Computed values

r2SCAN gives an O atom (bonded to 3 In and 1 Ga; 3.19 Å from the defect) at an O vacancy holding two H (charge 0; as two H on metals; the missing O was bonded to 2 In and 1 Ga; nearest metals In at 1.8 Å, In at 2.1 Å, Ga at 2.9 Å, In at 3.2 Å and In at 3.5 Å) in amorphous In-Ga-Zn oxide (In:Ga:Zn = 10:1:1) (remark: such values missed their lab check; a learned potential made the glass; the sign means little, as η is near 1) a C_Q(¹⁷O) of -4.36 MHz and a quadrupolar asymmetry parameter ηQ of 0.99. HSE06 on r2SCAN geometries gives an O atom (neighbours Ga at 1.84 Å (which has 4 O), Ga at 1.88 Å (4 O), Ga at 1.92 Å (5 O); 1.85 Å from the defect) at an O vacancy (charge +2; the missing O was bonded to 2 Ga and 1 Zn; nearest metals Ga at 1.9 Å, Ga at 2.2 Å, Zn at 2.5 Å, Ga at 3.4 Å and Ga at 3.5 Å) in amorphous gallium-zinc oxide (2:1 Ga:Zn) (remark: such values missed their lab check; a learned potential made the glass) a C_Q(¹⁷O) of 5.64 MHz and a quadrupolar asymmetry parameter ηQ of 0.46. r2SCAN gives an O atom (bonded to 3 Ga; 3.59 Å from the defect) at interstitial H (charge +1; as a hydroxyl; nearest metals Ga at 2.3 Å, Ga at 2.3 Å, Ga at 2.5 Å, Ga at 3.3 Å and Ga at 3.3 Å) in amorphous Ga-Zn oxide (Ga:Zn = 5:1) (remark: such values missed their lab check; a learned potential made the glass) a C_Q(¹⁷O) of 5.39 MHz and a quadrupolar asymmetry parameter ηQ of 0.41. LAK on r2SCAN geometries predicts that an O atom (bonded to 2 In and 1 Ga; 2.84 Å from the defect) at an O vacancy holding one H (charge +1; as H on metal; the missing O was bonded to 2 In and 2 Ga; nearest metals Ga at 1.9 Å, In at 2.3 Å, Ga at 2.4 Å, In at 2.5 Å and Ga at 3.4 Å) in amorphous In-Ga oxide (In:Ga = 3:1) (remark: such values missed their lab check; a learned potential made the glass; the structure isn't a minimum in HSE06; includes a lasting rearrangement of the glass) has a C_Q(¹⁷O) of 4.90 MHz. HSE06 on r2SCAN geometries gives an O atom (of a hydroxyl; neighbours In at 2.10 Å (which has 6 O), Zn at 2.11 Å (4 O), Zn at 2.43 Å (5 O); H at 0.968 Å; 0.97 Å from the defect) at interstitial H (charge +1; as a hydroxyl; nearest metals Zn at 2.5 Å, In at 2.6 Å, Zn at 2.6 Å, Zn at 2.6 Å and In at 3.0 Å) in amorphous indium-zinc oxide (1:2 In:Zn) (remark: such values missed their lab check; a learned potential made the glass; includes a lasting rearrangement of the glass) a C_Q(¹⁷O) of -6.54 MHz and a quadrupolar asymmetry parameter ηQ of 0.45. HSE06 on r2SCAN geometries predicts that an O atom (bonded to 3 Ga; 3.00 Å from the defect) at interstitial H (charge -1; as a hydroxyl; nearest metals Ga at 2.4 Å, Ga at 2.4 Å, Ga at 2.9 Å, Ga at 3.3 Å and Ga at 3.4 Å) in Ga2O3 (amorphous) (remark: such values missed their lab check; a learned potential made the glass; metals trap two of the electrons; includes a lasting rearrangement of the glass) has a C_Q(¹⁷O) of 4.56 MHz. LAK on r2SCAN geometries predicts that an O atom (bonded to 1 In and 2 Ga; 3.02 Å from the defect) at an O vacancy holding two H (charge +2; as one H on metal and a hydroxyl; the missing O was bonded to 2 Ga and 1 Zn; nearest metals Ga at 1.7 Å, Zn at 2.1 Å, Ga at 2.9 Å, Ga at 3.1 Å and Zn at 3.3 Å) in amorphous In-Ga-Zn oxide (In:Ga:Zn = 1:2:1) (remark: such values missed their lab check; a learned potential made the glass; includes a lasting rearrangement of the glass) has a C_Q(¹⁷O) of 4.26 MHz. r2SCAN predicts that an O atom (bonded to 1 In, 1 Ga and 1 Zn; 3.87 Å from the defect) at an O vacancy (charge 0; the missing O was bonded to 2 Ga and 2 Zn; nearest metals Zn at 1.5 Å, Ga at 1.5 Å, Zn at 2.3 Å, Ga at 2.3 Å and Ga at 3.5 Å) in a-In–Ga–Zn–O with cation ratio In:Ga:Zn = 1:3:2 (remark: such values missed their lab check; a learned potential made the glass) has a C_Q(¹⁷O) of 6.69 MHz and a quadrupolar asymmetry parameter ηQ of 0.25.